[r2SCAN on HSE06 geometries] alpha-quartz SiO2 (P3221), Ge on Si's site next to interstitial H, charge 0, spin 1/2, about C1 symmetry, nucleus: O with 1 Si at 1.60 Å and 1 Ge at 1.74 Å, 1.74 Å from the atom with the most spin (remark: this charge is never the stable one): eQV_zz/h at the ¹⁷O nucleus = -6.31 MHz, integrated spin magnetization in the atom's Voronoi volume = 0.093 electrons
[r2SCAN on HSE06 geometries] bixbyite In2O3 (Ia-3), N on O's site next to Si on In's site, charge +3, spin 1/2, on the In site with 6 O at a mean 2.19 Å, about C1 symmetry, nucleus: O with 1 Si at 1.82 Å and 3 In at 2.20 to 2.33 Å, 2.7 Å from the atom with the most spin: eQV_zz/h at the ¹⁷O nucleus = -2.87 MHz, integrated spin magnetization in the atom's Voronoi volume = 0.029 electrons
[HSE06 hybrid DFT] InGaZnO4 (P2/m), Hf on In's site next to interstitial O, Ga and Zn ordered in rows, charge +2, spin 1/2, on the In site with 6 O at a mean 2.19 Å, about Cs symmetry, nucleus: O with 1 Zn at 2.03 Å, 1 Hf at 2.17 Å and 2 In at 2.17 to 2.19 Å, 2.67 Å from the atom with the most spin, mean of 2 alike (remark: the sign means little, as η is near 1): eQV_zz/h at the ¹⁷O nucleus = 0.52 MHz, EFG asymmetry (Vxx − Vyy)/Vzz = 0.99
[HSE06 hybrid DFT] monoclinic ZrO2 (P21/c, monoclinic), interstitial N (N(i)), charge -2, spin 1/2, about C1 symmetry, nucleus: O with 3 Zr at 2.04 to 2.15 Å, 2.51 Å from the atom with the most spin (remark: this charge is never the stable one; the sign means little, as η is near 1): eQV_zz/h at the ¹⁷O nucleus = -1.06 MHz, EFG asymmetry (Vxx − Vyy)/Vzz = 0.99
[r2SCAN on HSE06 geometries] ZnO, Cu–vacancy defect pair (Cu(Zn)–V(Zn)), charge -1, spin 1, about Cs symmetry, nucleus: O with 1 Cu at 1.93 Å and 3 Zn at 1.96 to 2.00 Å, 1.93 Å from the atom with the most spin: eQV_zz/h at the ¹⁷O nucleus = 1.01 MHz, integrated spin magnetization in the atom's Voronoi volume = 0.101 electrons
[PBEsol on HSE06 geometries] hafnon (HfSiO4), Si monovacancy (V(Si)), charge +1, spin 3/2, about Cs symmetry, nucleus: O with 1 Si at 1.63 Å and 2 Hf at 2.15 to 2.31 Å, 2.19 Å from the atom with the most spin (remark: this charge is never the stable one; a lower, rearranged state exists; the state is in doubt; the ground state is unsure; the sign means little, as η is near 1): eQV_zz/h at the ¹⁷O nucleus = -4.16 MHz
[DD-PBE0 on HSE06 geometries] monoclinic HfO2, interstitial Fe (Fe(i)), charge +3, spin 3/2, about Ci symmetry, nucleus: O with 3 Hf at 2.07 to 2.08 Å, 3.63 Å from the atom with the most spin, mean of 2 alike (remark: the sign means little, as η is near 1): eQV_zz/h at the ¹⁷O nucleus = 0.82 MHz
[HSE06 hybrid DFT] MgO (Fm-3m), vacancy of Mg, charge +1, spin 3/2, about C2v symmetry, nucleus: O with 5 Mg at 2.01 to 2.05 Å, 3.07 Å from the atom with the most spin (remark: HSE06, which gave the structure, may spread the hole too far; the sign means little, as η is near 1): eQV_zz/h at the ¹⁷O nucleus = -0.91 MHz, EFG asymmetry (Vxx − Vyy)/Vzz = 0.99
[r2SCAN on HSE06 geometries] α-Al2O3, interstitial Fe (Fe(i)), charge +3, spin 1/2, about Ci symmetry, nucleus: O with 1 Fe at 1.88 Å and 4 Al at 1.91 to 2.15 Å, 1.88 Å from the atom with the most spin, mean of 2 alike: eQV_zz/h at the ¹⁷O nucleus = -3.06 MHz, integrated spin magnetization in the atom's Voronoi volume = 0.009 electrons
[r2SCAN on HSE06 geometries] rutile SnO2, Fe substitutional on Sn (Fe(Sn)), charge 0, spin 2, about D2h symmetry, nucleus: O with 1 Fe at 1.91 Å and 2 Sn at 2.11 to 2.12 Å, 1.91 Å from the atom with the most spin, mean of 4 alike: eQV_zz/h at the ¹⁷O nucleus = 6.65 MHz, integrated spin magnetization in the atom's Voronoi volume = 0.036 electrons
[r2SCAN on HSE06 geometries] β-Ga2O3, Zn substitutional on Ga (Zn(Ga)), charge +1, spin 1, on the Ga site with 4 O at a mean 1.84 Å, about Cs symmetry, nucleus: O with 3 Ga at 1.87 to 2.03 Å, 2.37 Å from the atom with the most spin, mean of 2 alike: eQV_zz/h at the ¹⁷O nucleus = 1.00 MHz, integrated spin magnetization in the atom's Voronoi volume = 0.254 electrons